{"compound": "Ti2CuH2", "space_group": "I4/mmm", "method": "DFT (r2SCAN)", "Im ε_inter at ħω = 0.5 eV": 50, "Im ε_inter at ħω = 0.75 eV": 38, "Im ε_inter at ħω = 1 eV": 31, "Im ε_inter at ħω = 1.25 eV": 28, "Im ε_inter at ħω = 1.5 eV": 23, "Im ε_inter at ħω = 2 eV": 15}
{"compound": "Ag2 Mg1 Sc8", "space_group": "C2/m", "method": "DFT (r2SCAN)", "net magnetic moment μ [μB per atom]": 0.2}